When Cd3Mg2S4Se (space group Imm2) (+1.5% biaxial strain parallel to (001)) is calculated with GGA-PBEsol, the static dielectric constant is 8.6.

We ran r²SCAN on CMgN2 (space group R-3m) (-1% biaxial strain parallel to (0001)) and found that its static dielectric constant is 7.9.

We ran GGA-PBEsol on I5LiSn2 (space group C2) (uniaxial strain ε = -1% along [100]) and found that its static dielectric constant is 29.1.

We ran r²SCAN on chalcopyrite As2MgSi (pressurized to 0.5 GPa) and found that its static dielectric constant is 10.8.

When CaCl4Pb (space group P4/mmm) is calculated with LDA, the static dielectric constant is 14.3.

When As2H2K3RbZn2 (space group Pm) (uniaxial strain ε = -3.6% along [001]) is calculated with GGA-PBEsol, the static dielectric constant is 10.2.

When Na2Rb2SeTe (space group P4mm) (using the K2Na2SeTe cell parameters) is calculated with GGA-PBEsol, the static dielectric constant is 7.7.

Experimentally, Ge3N4 (phase not stated) has a static permittivity of 6.5 (film). We ran r²SCAN on Ge3N4 (space group P31c) and found that its static dielectric constant is 9.2.

When AsLiSr (space group P-6m2) is calculated with GGA-PBEsol (remark: doubtful), the static dielectric constant is 21.4.

When InB4P4Sb (space group I-4) is calculated with GGA-PBEsol, the static dielectric constant is 12.9.

When NaBC (space group P63/mmc) (+1.5% biaxial strain in the (0001) plane) is calculated with LDA (remark: doubtful), the static dielectric constant is 12.0.

We ran r²SCAN on Sc2PbTiO6 (space group R3) (+3.6% biaxial strain in the (0001) plane, other dimensions held) and found that its static dielectric constant is 45.2.

When MgSbS2I (space group C2/m) is calculated with GGA-PBEsol, the static dielectric constant is 28.8.

We ran GGA-PBEsol on Bi6WO12 (space group R-3) and found that its static dielectric constant is 58.2.

When LuMgNO (space group Pmc21) (using the MgLaNO cell parameters) is calculated with r²SCAN, the static dielectric constant is 11.0.

When In2S2Se (space group Cc) is calculated with r²SCAN, the static dielectric constant is 12.6.

We ran GGA-PBEsol on CdInAlSe3Te (space group P1) (+3.6% uniaxial strain along [100]) (remark: doubtful) and found that its static dielectric constant is 11.0.

When SbInO3 (space group Pna21) is calculated with r²SCAN, the static dielectric constant is 24.3.

When NaCaLuF6 (space group P3) is calculated with GGA-PBEsol, the static dielectric constant is 9.2.

When Cd2Zn3S2Se3 (space group Imm2) is calculated with r²SCAN, the static dielectric constant is 9.6.

We ran GGA-PBEsol on ordered BeSe0.5Te0.5 (space group I-42d) and found that its static dielectric constant is 8.3.

We ran GGA-PBEsol on K2Se3Sn (space group P-1) (-0.5% biaxial strain parallel to (001)) and found that its static dielectric constant is 8.9.

When KAcTe2 (space group R-3m) is calculated with r²SCAN, the static dielectric constant is 11.1.

We ran SG4 on AlIrMgZr (space group F-43m) and found that its static dielectric constant is 36.6.

When double perovskite Ba2MgMoO6 is calculated with GGA-PBEsol, the static dielectric constant is 24.4.

We ran GGA-PBEsol on Al2Ga4InN7 (space group R3m) and found that its static dielectric constant is 39.7.

When Ca3STe2 (space group I4/mmm) is calculated with GGA-PBEsol, the static dielectric constant is 17.5.

We ran BLYP+D3(BJ) on cubic perovskite Cl3CsYb (space group Pm-3m) (remark: doubtful) and found that its static dielectric constant is 9.6.

We ran GGA-PBEsol on CdNa2STe (space group Cm) and found that its static dielectric constant is 11.9.

We ran r²SCAN on Ga2MgSe2Te2 (space group C2) and found that its static dielectric constant is 9.6.

When GeK2MgO4 (space group I-4) is calculated with r²SCAN, the static dielectric constant is 8.2.

When Au2Ba2Na2SeTe3 (space group P1) is calculated with r²SCAN, the static dielectric constant is 10.9.